DFT (PBEsol) gives Fe5ZnO8 (F-43m) (+1% uniaxial strain along [111]) (remark: not the ground state) an average DOS within approximately ±0.4 eV of the Fermi level of 0.752 states/eV per atom, a spin polarization near the Fermi level of -94.34 %, a max. atomic spin moment ms of 3.368 μ_B, a total energy per atom referenced to zero strain of 0.237 meV per atom and a σ (uniaxial, tension positive) of 1.034 GPa. DFT (PBEsol) predicts that HfWTi₂O₈ (Pm, No. 6) (uniaxially strained by -3% along [100]) has an average DOS within approximately ±0.4 eV of the Fermi level of 0.478 states/eV per atom, a total energy per atom referenced to zero strain of 4.082 meV per atom and a σ (uniaxial, tension positive) of -3.603 GPa. DFT (r2SCAN) predicts that Mn₂CoNi (Pmmm, No. 47) (biaxial ε∥ = +2%, (001) plane) has an average DOS within approximately ±0.4 eV of the Fermi level of 0.822 states/eV per atom, a spin polarization near the Fermi level of -45.76 % and a max. atomic spin moment ms of 3.355 μ_B. LDA (VWN) predicts that V₂Mo₂Ge₃Si₅ (Amm2, No. 38) has an average DOS within approximately ±0.4 eV of the Fermi level of 0.360 states/eV per atom. revPBE predicts that Ti5Cr2N7 (C2/m) (C2/m order with 38% unlike pairs) has an average DOS within approximately ±0.4 eV of the Fermi level of 0.424 states/eV per atom, a spin polarization near the Fermi level of -10.84 % and a max. atomic spin moment ms of 1.640 μ_B. DFT (r2SCAN) predicts that Hf₅TiN₆ (P4/mmm, No. 123) has an average DOS within approximately ±0.4 eV of the Fermi level of 0.323 states/eV per atom. DFT (PBE) gives Ti₂CN (P3m1, No. 156) (uniaxially strained by -2.4% along [0001]) an average DOS within approximately ±0.4 eV of the Fermi level of 0.301 states/eV per atom, a total energy per atom referenced to zero strain of 8.555 meV per atom and a σ (uniaxial, tension positive) of -11.03 GPa. DFT (PBE) gives MoGeSi (Pnma, No. 62) (biaxial ε∥ = +1.2%, (001) plane) an average DOS within approximately ±0.4 eV of the Fermi level of 0.116 states/eV per atom. DFT (PBE) gives BaSrFe4Se6 (Amm2) (spins alternating (001) planes) an average DOS within approximately ±0.4 eV of the Fermi level of 0.581 states/eV per atom, a max. atomic spin moment ms of 2.905 μ_B and a total energy with respect to the ferromagnetically initialised solution of -18.31 meV per Fe atom. r2SCAN+rVV10 gives Nb₂WMoSe₈ (Imm2, No. 44) (biaxial ε∥ = +2%, (010) plane) (remark: doubtful) an average DOS within approximately ±0.4 eV of the Fermi level of 0.381 states/eV per atom. DFT (r2SCAN) predicts that Ba₂Sr₂Sn₃Si₅ (Cm, No. 8) has an average DOS within approximately ±0.4 eV of the Fermi level of 0.163 states/eV per atom. rSCAN gives CrWN₂ (P6̄m2, No. 187) an average DOS within approximately ±0.4 eV of the Fermi level of 0.582 states/eV per atom and a spin polarization near the Fermi level of 74.51 %. DFT (PBEsol) predicts that AgMn₄O₈ (R3̄m, No. 166) (uniaxially strained by +0.8% along [112̄0]) (remark: doubtful) has an average DOS within approximately ±0.4 eV of the Fermi level of 0.329 states/eV per atom and a spin polarization near the Fermi level of -95.58 %. vdW-DF-cx gives LuSbAs (C2, No. 5) an average DOS within approximately ±0.4 eV of the Fermi level of 0.271 states/eV per atom. DFT (PBE) predicts that HfSi₅C₄Ge₂ (Pmm2, No. 25) (biaxial ε∥ = +1.6%, (100) plane) has an average DOS within approximately ±0.4 eV of the Fermi level of 0.193 states/eV per atom and an average in-plane normal stress (+ tensile, − compressive) of 4.239 GPa. DFT (r2SCAN) gives Au2AgSn3 (R-3c) an average DOS within approximately ±0.4 eV of the Fermi level of 0.346 states/eV per atom.